{"compound": "gray As", "space_group": "R-3m", "system": "sheet, 3 layers", "method": "LDA", "cleavage energy [J/m2]": 0.65}
{"compound": "Zr₂MnIr₂CuAl₂", "space_group": "P-4m2", "method": "PBEsol", "density of states within about 0.4 eV of the Fermi level [states/eV per atom]": 0.510}
{"compound": "PtPd₈Sn₂", "system": "(001)-oriented slab, slab thickness of about 12 Å, indexed in the ordered cell, Pd atoms nearest the surface replaced with Cu", "method": "PBEsol", "mean distance to the nearest neighbour [Å]": 2.601, "height between the outermost atoms [Å]": 10.07, "distance from a replaced site to the nearest atom of the rest of the film [Å]": 2.527}
{"compound": "Zr3NbAl12", "space_group": "P4mm", "system": "neutral Zr-on-Al antisite (site 1 of 8), 64-atom cell, from the pure elements", "method": "PBEsol", "formation energy [eV]": 0.74}
{"compound": "SmBi₂O₄Br", "space_group": "P4/mmm", "method": "r2SCAN", "density of states within about 0.4 eV of the Fermi level [states/eV per atom]": 0.341, "spin polarisation near the Fermi level [%]": 99.93, "largest spin moment on one atom [μB]": 4.987}
{"compound": "CsO3Cl", "space_group": "R3m", "system": "Se substituting for Cl, 1 in 7", "method": "r2SCAN", "lattice constant a [Å]": 6.433, "lattice constant c [Å]": 8.201, "mean distance from the doped site to its 3 nearest neighbours [Å]": 1.669, "change in volume per atom [%]": 0.878}
{"compound": "Cu₆Zn₆In", "space_group": "C2/m", "method": "PBEsol", "density of states within about 0.4 eV of the Fermi level [states/eV per atom]": 0.216}
{"compound": "YTa₃N₆", "space_group": "P2₁/m", "method": "MACE-MPA-0 (machine-learned potential)", "bulk modulus [GPa]": 234}
{"compound": "Ta₂Mo (11-20) surface", "space_group": "P-3m1", "system": "9.1 Å thick layer", "method": "vdW-DF3-opt1", "work function [eV]": 4.80}
{"compound": "Cd₄SSe₂Te", "space_group": "R3m", "system": "neutral Cd-site vacancy (next to 3 S and 1 Se), 32-site supercell, all Δμ = 0 relative to the elemental phases", "method": "WC", "remark": "doubtful: it includes the strain energy of another functional's geometry", "formation energy [eV]": 3.21}
{"compound": "AgGa₂AsSe₂", "space_group": "I-4m2", "system": "Ge substituting for Ga, 1 out of 10", "method": "r2SCAN", "substitution energy [eV]": 1.69}
{"compound": "Hf2IrSi2", "system": "(100) film, about 8 Å thick (on the ordered crystal's own axes), with Ru for the outermost Ir", "method": "vdW-DF2", "work function [eV]": 4.64}